DFT results

According to r2SCAN, SrNbIr<sub>2</sub>Al (I-4m2, No. 119) has a formation energy of -0.65 eV per atom.

According to HSE06, Hf<sub>2</sub>NbBi (P4/mmm, No. 123) (in the Hf<sub>2</sub>NbSb lattice) has a lowest optical phonon frequency at Γ (imaginary shown as negative) of 102.5 cm^-1.

At the r2SCAN level, AuAlSe<sub>2</sub> (C2/c, No. 15) shows a mean high-frequency relative permittivity of 8.420 and a direction-averaged n(0) of 2.902.

According to r2SCANh, SrNiCl<sub>6</sub> (R-3m, No. 166) has a calculated band gap E<sub>g</sub> of 1.03 eV.